Calculated properties

- baddeleyite (ZrO₂), point defect Ag_Zr, minimum-energy configuration at every charge state: r²SCAN (remark: not checked against measurements) relaxation volume of the defect with charge -2, electron chemical potential at the VBM 6.5 Å^3, trace of the relaxation volume tensor for q = -2, EF at the CBM 6.3 Å^3
- RuAl (space group Pm3̄m, no. 221), S trapped at a vacancy of Al, S coordinated by 8 Ru and 6 Al: r²SCAN (remark: rough, from a coarse k-mesh) relaxation volume -2.1 Å^3
- 3C-SiC (space group F-43m), Be on Si's site, in its lowest form at each charge: HSE (remark: the spin is unsure; not checked against measurements) defect relaxation volume for q = 0 0.0 Å^3, lower bound over defect orientations of the formation energy change per unit tensile biaxial strain in the (001) plane, defect charge 0 -30 meV/%, biaxial strain coefficient of the defect formation energy ((001) plane, tensile positive), highest value over all orientations, charge state 0 16 meV/%, lowest slope of formation energy vs. tensile strain among defect orientations, uniaxial stress along [110], charge 0 -32 meV/%, dE_f/dε for uniaxial stress ∥ [110] (ε > 0 in tension, q = 0, max. over orientations) 8 meV/%
- monoclinic HfO₂ (space group P2₁/c, no. 14), Si_Hf-Hᵢ associate, minimum-energy configuration at every charge state: HSE (remark: not checked against measurements) relaxation volume of the defect with charge +1, electron chemical potential at the VBM 4.3 Å^3, trace of the relaxation volume tensor for q = +1, EF at the CBM 4.4 Å^3, formation energy shift per percent of tensile biaxial (001) strain, q = +1, at EF = EV 78 meV/%, strain sensitivity of the charged-state formation energy at the VBM, q = +1, uniaxial tensile stress along [100], signed per unit tensile strain 77 meV/%
- InGaZnO₄ (space group P2/m, no. 10), Hᵢ-Oᵢ associate, no cation disorder, lowest-energy defect geometry at each charge: DD-r2SCAN (remark: the pair may not be bound; not checked against measurements) relaxation volume of the defect with charge +2, electron chemical potential at the VBM 21.2 Å^3, trace of the relaxation volume tensor for q = +2, EF at the CBM 28.6 Å^3
- diamond (C), point defect Hᵢ, at the energy minimum of the migration path: r²SCAN (remark: this method missed its lab check) relaxation volume of the defect with charge -1, electron chemical potential at the VBM 5.5 Å^3, trace of the relaxation volume tensor for q = -1, EF at the CBM 4.6 Å^3
- hexagonal La₂O₃, point defect Sb_La, minimum-energy configuration at every charge state: r²SCAN (remark: not checked against measurements) relaxation volume of the defect with charge +2, electron chemical potential at the VBM 1.4 Å^3, trace of the relaxation volume tensor for q = +2, EF at the CBM 1.9 Å^3, formation energy shift per percent of tensile biaxial (001) strain, q = +2, at EF = EV 199 meV/%, strain derivative of the defect formation energy for uniaxial stress along [100] (tensile strain positive), charge state +2, EF at the VBM, minimum over defect orientations 38 meV/%, maximum strain derivative of the defect formation energy over orientations, uniaxial tension along [100], charge state +2, Fermi level at the VBM 38 meV/%
- BN (space group F-43m), C on N's site next to a vacancy of N, in its lowest form at each charge: r²SCAN (remark: not checked against measurements) relaxation volume of the defect with charge +2, electron chemical potential at the VBM 6.1 Å^3, trace of the relaxation volume tensor for q = +2, EF at the CBM 7.2 Å^3, lower bound over defect orientations of the formation energy change per unit tensile biaxial strain in the (001) plane, charge +2, Fermi level at VBM -262 meV/%, maximum dE_f/dε over defect orientations for biaxial tensile strain in the (001) plane, q = +2, EF at the VBM -180 meV/%, strain derivative of the defect formation energy for uniaxial stress along [110] (tensile strain positive), charge state +2, EF at the VBM, minimum over defect orientations -141 meV/%, maximum strain derivative of the defect formation energy over orientations, uniaxial tension along [110], charge state +2, Fermi level at the VBM -65 meV/%
- bromellite (BeO), Va_Be-Hᵢ associate, minimum-energy configuration at every charge state: r²SCAN (remark: not checked against measurements) relaxation volume of the defect with charge -1, electron chemical potential at the VBM 2.8 Å^3, trace of the relaxation volume tensor for q = -1, EF at the CBM -5.1 Å^3, formation energy shift per percent of tensile biaxial (001) strain, q = -1, at EF = EV -111 meV/%, strain derivative of the defect formation energy for uniaxial stress along [100] (tensile strain positive), charge state -1, EF at the VBM, minimum over defect orientations -58 meV/%, maximum strain derivative of the defect formation energy over orientations, uniaxial tension along [100], charge state -1, Fermi level at the VBM -34 meV/%
- alpha-Al₂O₃, point defect Siᵢ, at the energy minimum of the migration path: r²SCAN (remark: not checked against measurements) defect relaxation volume for q = 0 28.1 Å^3
- zinc-blende SiGe (space group F-43m), B on Ge's site next to a vacancy of Si, an ordered alloy, in its lowest form at each charge: DD-r2SCAN (remark: not checked against measurements) defect relaxation volume for q = 0 -22.1 Å^3, lower bound over defect orientations of the formation energy change per unit tensile biaxial strain in the (001) plane, defect charge 0 125 meV/%, biaxial strain coefficient of the defect formation energy ((001) plane, tensile positive), highest value over all orientations, charge state 0 215 meV/%, lowest slope of formation energy vs. tensile strain among defect orientations, uniaxial stress along [110], charge 0 22 meV/%, dE_f/dε for uniaxial stress ∥ [110] (ε > 0 in tension, q = 0, max. over orientations) 185 meV/%
- beta-Ga2O3 (space group C2/m), interstitial O next to interstitial O, in its lowest form at each charge: r²SCAN (remark: not checked against measurements) relaxation volume of the defect with charge +2, electron chemical potential at the VBM 15.6 Å^3, trace of the relaxation volume tensor for q = +2, EF at the CBM 30.0 Å^3, formation energy shift per percent of tensile biaxial (001) strain, q = +2, at EF = EV -207 meV/%, strain sensitivity of the charged-state formation energy at the VBM, q = +2, uniaxial tensile stress along [100], signed per unit tensile strain 2 meV/%
- Al₆Re (space group Cmcm, no. 63), point defect Re_Al, Al at the 8f position: r²SCAN Ω_rel (supercell size: 224 sites) -3.0 Å^3, shortest defect–Al distance 2.46 angstrom, displacement of the Re defect atom from its site center 0.11 angstrom
- GaAs, N_As-Hᵢ associate, minimum-energy configuration at every charge state: r²SCAN defect relaxation volume for q = 0 -10.9 Å^3, dE_f/dε for biaxial strain in the (001) plane, tension positive, q = 0 57 meV/%, lowest slope of formation energy vs. tensile strain among defect orientations, uniaxial stress along [110], charge 0 -18 meV/%, dE_f/dε for uniaxial stress ∥ [110] (ε > 0 in tension, q = 0, max. over orientations) 73 meV/%
- L12 Al₃Sc (space group Pm3̄m, no. 221), point defect W_Al: RPBE (remark: not checked against measurements) relaxation volume 2.2 Å^3, biaxial strain coefficient of the defect formation energy ((001) plane, tensile positive), lowest value over all orientations -38 meV/%, upper bound over defect orientations of the formation energy change per unit tensile biaxial strain in the (001) plane 21 meV/%, strain derivative of the defect formation energy for uniaxial stress along [100] (tensile strain positive), minimum over defect orientations -40 meV/%, strain derivative of the defect formation energy for uniaxial stress along [100] (tensile strain positive), maximum over defect orientations 9 meV/%
- Ni2Si (space group Pnma), off-center H on Si's site: r²SCAN Ω_rel (supercell size: 192 sites) -4.6 Å^3, shortest defect–Ni distance 1.79 angstrom, displacement of the H defect atom from its site center 1.28 angstrom, Bader charge of the H defect atom -0.21 e